DFT results

Calculations on substitutional arsenic on the oxygen site in YAG (YAG) with HSE06 yield a distance from the As atom to its nearest neighbour, Al (charge 0) of 2.21 Å, a displacement of the As atom from the lattice site (charge 0) of 0.44 Å, a distance from the As atom to its nearest neighbour, Al (charge -1) of 2.17 Å and a displacement of the As atom from the lattice site (charge -1) of 0.42 Å. Calculations on gaseous AsF2Br⁺ (doublet, cation of: bromodifluoroarsine) with ωB97X-D3(BJ) yield a harmonic wavenumber (mode 1 of 6 in ascending order) of 157 cm-1, a harmonic wavenumber (mode 2 of 6 in ascending order) of 198 cm-1, a harmonic wavenumber (mode 3 of 6 in ascending order) of 259 cm-1, a harmonic wavenumber (mode 4 of 6 in ascending order) of 321 cm-1, a harmonic wavenumber (mode 5 of 6 in ascending order) of 803 cm-1 and a harmonic wavenumber (mode 6 of 6 in ascending order) of 811 cm-1. Calculations on octafluorocyclobutane adsorbed on bare MgO(100) (molecularly adsorbed at 0.71 per nm²) with r²SCAN+rVV10 yield a net Bader charge on the adsorbate of -0.09 e and a vacuum level shift on adsorption of -0.20 eV. With r²SCAN+rVV10, we obtain for Si-doped monoclinic ZrO₂ (P21/c) with 12.5% of cation sites substituted (no applied stress, one SQS realization with cell contents Zr₂₈Si₄O₆₄) (remark: the monoclinic phase is strongly distorted; a more distorted form of the stress-free monoclinic phase is lower) an effective coordination number of Si of 4.4, a mean bond length of Si of 1.706 Å, an effective coordination number of Zr of 6.3, a mean bond length of Zr of 2.122 Å, an effective coordination number of O of 2.7 and a mean bond length of O of 2.017 Å. Calculations on the band of the bend of CH bonded to two C and Hf (mixed with the C-C stretch of CH bonded to two C and Hf; the highest in wavenumber of 6 such; 2 modes per cell) at the reacting site after the step O-Hf(C5H5)(NMe2)2* → O-HfH(C5H5)(NMe2)* + MeN=CH2 (earlier: HfCp(NMe2)3 binds at O-H and loses NMe2 as HNMe2) on α-cristobalite SiO₂(101) slab bearing 4.9 single silanols (≡Si-OH) per square nanometer of surface (supercell cross-section 1.6 nm²) with rev-vdW-DF2 (remark: not checked against measurements; the product may have lower forms) yield an infrared intensity (per cell, field normal to the surface) of 1.8 km/mol. Calculations on interstitial Cu in amorphous Si₃N₄ (average of the lowest-energy sites of the cells) with r²SCAN+rVV10 on r²SCAN geometries (remark: not checked against measurements; a learned potential made the glass; the guest binds to a flaw of the glass in some cells; inside a band) yield a transition level above valence band (+2/+1) of -0.09 eV. With ωB97M-V//ωB97X-D3(BJ), we obtain for the unimolecular decomposition of the free SiI₂ cation to I + SiI⁺ (remark: not checked against measurements) a dissociation energy at 0 K of 1.14 eV. Calculations on a two-atom system of uncharged Ca and Cr in free space (zero of energy at infinitely separated atoms, lowest electronic state obtained) with scalar-relativistic ωB97M-V (remark: not checked against measurements) yield an interaction energy (1.8 Å apart) of 3.555 eV, an interaction energy (2 Å apart) of 2.290 eV, an interaction energy (2.2 Å apart) of 1.104 eV, an interaction energy (2.4 Å apart) of 0.330 eV and an interaction energy (2.6 Å apart) of -0.120 eV. Calculations on an N atom (bonded to N and C, and to Al of the surface) of intact adsorbed benzotriazole on clean NiAl(110) (1.08 nm⁻² coverage) with PBEsol ΔSCF on r²SCAN+rVV10 geometries (remark: not checked against measurements) yield a core-level N 1s binding-energy shift (relative to N bonded to N and C in gaseous benzotriazole, after adding the adsorbate-free surface's work function) of -0.78 eV. With transition-state theory on HSE06-D3(BJ)//r²SCAN+rVV10, we obtain for the reaction N-H* + MoCl5 → N-MoCl4* + HCl at a full inhibitor layer of CF3C2H4SH (bound by CF3C2H4SH + NH2* → C3H4SF3* + NH3; 3.4 per nm²), less one molecule per cell, on a-Si₃N₄ with 4.3 NH₂/nm² and 4.3 NH/nm² (cell footprint 1.16 nm², gas pressure set to 10 Pa) (remark: not checked against measurements; from a constrained structure, not a true saddle; its edge-sharing tetrahedra may be unusually reactive; one patch of a glass that a learned potential made; the reference layer relaxed to a lower form; the slab has a lower form; with estimated vibrations) a log10 of the net rate per site in s⁻¹, ignoring competing reactions (250 °C) of 0.7, a log10 of the net rate per site in s⁻¹, ignoring competing reactions (400 °C) of 0.0 and a log10 of the net rate per site in s⁻¹, ignoring competing reactions (550 °C) of -0.3. With r²SCAN+rVV10, we obtain for a surface O atom (bonded to 5 Al; 2.2 Å below the adsorbate-free surface's top heavy atom; one of 2 alike) beside reacted SiF2 (split into Si (on O) and 2 × F (on Al)) on Al₂O₃(0001) (α phase, clean surface) (0.73 nm⁻² coverage) (remark: other products may be lower) a shortest bond length O-Al of 1.86 Å and a longest bond length O-Al of 2.12 Å. With PBE0-D3(BJ)/SMD//B3LYP-D4, we obtain for Si–O bond cleavage in Si(OSiH₃)(OH)F-OSiH₃ (a cluster model of SiO₂) by HF in aqueous solution (1 M etchant, 3 more waters treated explicitly, associative channel) (remark: this method missed its lab check) a Gibbs energy barrier at 25 °C (largest rise from the reactants or any minimum reached first) of 48.7 kJ/mol and a log10 of the Eyring rate per bond in s⁻¹ (25 °C, 1 mol/L of etchant) of 4.3. With r²SCAN with HSE06 band edges, we obtain for interstitial W in zinc-blende AlP (F-43m) (in the growth that favours it most, with chemical potentials relative to the elements of 0 eV for W) (remark: a lower state may be missing; not checked against measurements) a formation energy with Fermi level at valence band top (charge +2) of 1.97 eV, a formation energy with Fermi level at valence band top (charge +1) of 2.72 eV, a formation energy with Fermi level at valence band top (charge 0) of 4.07 eV and a formation energy with Fermi level in mid gap of 3.86 eV. With LDA, we obtain for Hf-substituted anatase TiO₂ (1 Hf on Ti sites per 8 formula units) (pseudomorphic (001) layer, equibiaxial strain +2%, crystal symmetry P2) (remark: not checked against measurements) a strain energy relative to the stress-free cell of 25.8 meV per formula unit and a mean in-plane stress (positive if tensile) of 5.9 GPa. Calculations on the reaction F* + H* → HF(g) (recombinative desorption) at two bonded surface atoms (Si-F and Si-H) on otherwise H-covered Si(110) (1.25 nm² cell) with transition-state theory on rev-vdW-DF2//r²SCAN+rVV10 (remark: r2SCAN+rVV10 missed its lab check on barriers; the products lie above the transition state) yield a log10 of the rate constant of crossing the barrier in s⁻¹ (400 °C) of -8.0, a log10 of the rate constant of crossing the barrier in s⁻¹ (600 °C) of -3.1, a log10 of the rate constant of crossing the barrier in s⁻¹ (800 °C) of 0.0 and a log10 of the rate constant of crossing the barrier in s⁻¹ (1000 °C) of 2.1. Calculations on substitutional germanium on the silicon site in orthorhombic titanium disilicide (Cmcm, No. 63) (Wyckoff 4c site of Si, shortest interatomic distance 2.51 Å (to Si)) with PBEsol (remark: not checked against measurements) yield a formation energy relative to that of Ge's most stable site (extreme Ti-rich limit, where a native defect costs no energy) of 0.05 eV, a formation energy relative to that of Ge's most stable site (extreme Si-rich limit, where a native defect costs no energy) of 0.05 eV and a formation energy relative to that of Ge's most stable site (chemical potentials midway between their two extremes) of 0.05 eV. With a collision-limit estimate on ωB97M(2)//PBE0-D3(BJ), we obtain for the gas-phase reaction [ZnMe(OEt)]2 → 2 ZnMe(OEt) (remark: not checked against measurements) a log10 of an upper bound on the high-pressure rate constant in s⁻¹ (200 °C) of 2.1, a log10 of an upper bound on the high-pressure rate constant in s⁻¹ (300 °C) of 5.1 and a log10 of an upper bound on the high-pressure rate constant in s⁻¹ (400 °C) of 7.2. Calculations on the Zr surface vacancy on CrB-structured ZrSi(001) with mixed Si–Zr termination (without surface reconstruction) with PBEsol + transition-state theory with r²SCAN vibrations (remark: the same calculation in r2SCAN missed its lab check on pure metals' adatoms; a lower path may exist; uses lower magnetic states in which it wasn't relaxed; this ideal face wouldn't be stable in equilibrium) yield a log10 of the defect's own diffusion coefficient in cm²/s at 300 °C (across [100]) of -36.1, a log10 of the surface mass-transport diffusivity δD in cm³/s at 100 °C (across [100], stoichiometric crystal) of -72.5, a log10 of the surface mass-transport diffusivity δD in cm³/s at 300 °C (across [100], stoichiometric crystal) of -50.0 and a log10 of the surface mass-transport diffusivity δD in cm³/s at 400 °C (across [100], stoichiometric crystal) of -43.8. Calculations on ZrOs (Pm-3m) (r2SCAN structure) with HSE06 yield a product ρλ of resistivity and mean free path (constant mean free path) of 23.9 ×10⁻¹⁶ Ω m². With optB88-vdW//r²SCAN+rVV10, we obtain for tricarbonyl(trimethylenemethane)ruthenium adsorbed on a full inhibitor layer of butanethiol (bound by BuSH → C4H9S* + ½ H2; 5.9 per nm²), less one molecule per cell, on clean molybdenum (110) surface (simulation cell cross-section 1.54 nm²) (remark: not checked against measurements) a molecular adsorption energy (negative if bound) of -0.56 eV. With r²SCAN-D4//ωB97X-D3(BJ), we obtain for the gas-phase dissociation W(vinyl)Cl5 → W(vinyl)Cl4 + Cl (remark: not checked against measurements) a bond dissociation energy at 0 K of 2.17 eV. Calculations on a substitutional nitrogen impurity (N_O) in amorphous In₂O₃ (charge +1, as N bonded to an O, with O bonded to In at 2.32 Å, In at 2.33 Å, In at 2.41 Å, In at 2.57 Å, and N bonded to In at 2.13 Å, In at 2.19 Å, In at 2.23 Å) with r²SCAN (remark: a learned potential made the glass) yield a O-N bond length of 1.533 Å, a highest harmonic wavenumber of the defect's atoms, with the host held of 751 cm-1, a Bader charge of that O of -0.91 e and a Bader charge of that N of -0.88 e. With ωB97X-D3(BJ), we obtain for gaseous PH2Me⁺ (doublet, cation of: methylphosphine) a P-H distance (center to ligand) of 1.402 Å, a P-C distance of 1.784 Å, a C-P-H angle of 114 degrees and a H-P-H angle of 110 degrees. Calculations on a top Hf atom (originally bonded to 5 O) on bare a-HfO₂ slab (1.19 nm^2 surface supercell) with r²SCAN+rVV10 (remark: one patch of a glass that a learned potential made) yield a Bader charge of the Hf atom of 2.67 e and a length of the Hf atom's shortest bond to the surface of 2.01 Å. Calculations on the gas-phase dissociative ionization e⁻ + ZnMeCl → ZnCl⁺ + CH3 + 2 e⁻ with CCSD(T)//ωB97X-D3(BJ) (remark: not checked against measurements) yield a thermochemical threshold energy at 0 K of 12.17 eV. With ωB97M-V/SMD//B3LYP-D4, we obtain for the first transition state in the aqueous cleavage of the Si-N bond of Si(NH2)2F-NHSiH3 (a cluster model of silicon nitride) by H3PO4 with H3O⁺ (3 further explicit waters, etchant at 1 mol/L, its parts already together, associative path; at this point: Si-O forms) a Si-N Wiberg bond order (bond to the leaving group) of 0.83, an intrinsic atomic orbital charge on the central Si of 1.89 e, an intrinsic atomic orbital charge on the leaving N of -1.20 e and a Si-O Wiberg bond order (forming bond) of 0.06. With PBEsol, we obtain for copper at the coincidence-lattice interface between Ru(0001) and the O-terminated (0001) face of α-quartz SiO₂ (0.82 nm² of interface per solute atom, surface cell ratio 13:4, relative rotation 13.9°, residual SiO₂ strain -0.9% / -0.9%) (remark: not checked against measurements; an idealized interface, with no sites tried inside the SiO2) a segregation energy from a substitutional site in bulk Ru (negative if bound) (most stable site) of -0.99 eV. With LAK on r²SCAN geometries, we obtain for hexagonal SiC (4H, P6₃mc) containing 3.8×10²⁰ Sn atoms/cm³ in place of 0.781% of the Si atoms (uncharged dopants in a regular array, each on a hexagonal site next to 4 carbon atoms, r2SCAN lattice as before doping, 3m symmetry at the dopant, SOC ignored) (remark: not checked against measurements; another form is close in energy, and other methods may prefer it) a number of free carriers per dopant in the host's bands of 0.00. Calculations on a substrate-free ZrO₂ film 6 cation layers thick, cut parallel to the (110) plane of the tetragonal P42/nmc crystal (top and bottom surfaces each with 1 O swapped for as many NH per 26 Å², Miller indices of the 3.6 × 3.6 × 5.2 Å cell) with r²SCAN+rVV10 (remark: not checked against measurements; it may have no barrier to the lower form; only metastable) yield a spacing between cation layers 1 and 2 (counted from the surface, mean of both faces) of 2.564 Å, a spacing between cation layers 2 and 3 (counted from the surface, mean of both faces) of 2.577 Å and a spacing between cation layers 3 and 4 (counted from the surface, mean of both faces) of 2.556 Å. With PBE0-D3(BJ)/SMD//B3LYP-D4, we obtain for the aqueous cleavage of the Si-N bond of Si(NH2)3-N(SiH3)2 (a cluster model of silicon nitride) by water (helped by NH4⁺) (1 M etchant, 3 more waters treated explicitly, associative channel) (remark: this method missed its lab check) a Gibbs energy of the seventh transition state relative to the separated reactants (Si-N breaks, 25 °C) of 22.3 kJ/mol and a Gibbs energy of the product complex relative to the separated reactants (25 °C) of -61.9 kJ/mol. Calculations on a Ga atom (bonded to 5 O at 1.88 to 2.04 Å) (the lower in coupling of 2 such) in amorphous phase of In-Ga-Zn-O with 1:2:1 cation stoichiometry (quenched, defect-free, sample ID 4) with LAK on r²SCAN geometries (remark: such values missed their lab check; a learned potential made the glass) yield a quadrupole coupling C_Q of ⁷¹Ga of -10.8 MHz. Calculations on RhCl(CO)₂ on Al/Rh-terminated RhAl(110) with 11.9 preadsorbed H atoms/nm² (cell cross-section 1.01 nm^2) with r²SCAN+rVV10//rev-vdW-DF2 (remark: the same calculation in rev-vdW-DF2 missed its lab check on clean surfaces; an adsorbed state may be short-lived; it may split as it lands) yield a change in adsorption energy from the clean surface (positive if weaker) of 0.46 eV.